r²SCAN run on orthorhombic CsPbBr3 (Pnma), -1.6% uniaxial strain along [010] finished: lattice constant a = 9.938 Å, lattice constant b = 4.536 Å, lattice constant c = 16.99 Å, density = 5.028 g/cm³, mean distance to the nearest neighbour = 3.112 Å, shortest distance from Br to its first shell of neighbours = 2.869 Å [experiment: CsPbBr3 (perovskite, Pnma): a = 5.874 Å (on the paper's own axes); unstrained CsPbBr3 (orthorhombic, Pnma): density = 4.86 g/cm³]